First-principles data

We ran RPBE//rev-vdW-DF2 on MoO adsorbed on the Si-terminated (101̄1) surface of hexagonal MoSi₂ (remark: the same calculation in rev-vdW-DF2 missed its lab check) and found that its formation energy relative to Mo(s), H₂O(g) and H₂(g) is -0.01 eV.

When Mo on W's site in W2C (P-31m) is calculated with r²SCAN (remark: not checked against measurements), the heat of solution of molybdenum (references: bulk Mo and bulk W) is -0.24 eV.

We ran HSE06 on r2SCAN geometries on a Zn atom (bonded to 4 O; to 5 O without the defect; 2.59 Å from the defect) at an O vacancy (charge 0; the missing O was bonded to 2 In and 2 Zn; nearest metals Zn at 1.5 Å, In at 1.9 Å, In at 2.4 Å, Zn at 2.6 Å and Zn at 3.0 Å) in amorphous indium-zinc oxide (1:3 In:Zn) (remark: such values missed their lab check; a learned potential made the glass; it may ionize in a larger cell; includes a lasting rearrangement of the glass) and found that its C_Q (e²qQ/h) of ⁶⁷Zn is 22.2 MHz.

We ran RPBE + defect scattering theory on a native Hf interstitial in HfSi₂ (Cmcm) (remark: not checked against measurements; less reliable, as a host atom has left its site; another form may be the real one) and found that its average residual resistivity per at.% over crystal directions, dilute limit is 73.6 μΩ cm per at.%.

We ran rev-vdW-DF2//r2SCAN+rVV10 on the reaction Al* + 3 F* + 3 Hhfac(g) → Al vacancy + Al(hfac)3(g) + 3 HF(g) at a top Al atom (originally bonded to 2 O and 2 F) on amorphous Al2O3 with 7.2 F per nm² (1.11 nm² cell) (remark: r2SCAN+rVV10 missed its lab check on which materials etch; one patch of a glass that a learned potential made; the surface is metastable, as it has a lower form) and found that its total reaction energy per atom removed is 1.54 eV.

We ran CCSD(T)//ωB97X-D3(BJ) on the gas-phase EI fragmentation pathway WSF + e⁻ → WS + F⁺ + 2e⁻ (remark: not checked against measurements; a ground state's spin is unsure) and found that its thermochemical threshold at 0 K is 23.21 eV.

When rutile-structured TiO₂ with 1 magnesium substituted for titanium and 1 missing oxygen atom per 8 formula units (fully strained single-domain (101) epilayer on IrO₂, lowest-energy configuration sampled, SG P1, axes as in ideal rutile, at 0 K and constant strain) is calculated with GGA-PBEsol (remark: the same calculation in r2SCAN+rVV10 missed its lab check; for one orientation of the dopants; the cell is polar, so this may be a frozen ferroelectric's response; undoped rutile TiO2 comes out much too soft), the isotropic average of the static dielectric tensor is 86.8, the static εr perpendicular to the film surface is 96.4, the static dielectric constant ε0 in the a direction is 75.2, the b-axis static dielectric constant is 68.9 and the c-axis static dielectric constant is 116.

When Zr₂InN (P6₃/mmc) (r²SCAN geometry) is calculated with HSE06, the ballistic conductance per unit area across the (0001) plane is 0.410 ×10¹⁵ S/m², the ballistic conductance per unit area across the (101̄0) plane is 0.377 ×10¹⁵ S/m², the ballistic conductance per unit area across the (112̄0) plane is 0.374 ×10¹⁵ S/m² and the ballistic conductance per unit area across the (101̄1) plane is 0.388 ×10¹⁵ S/m².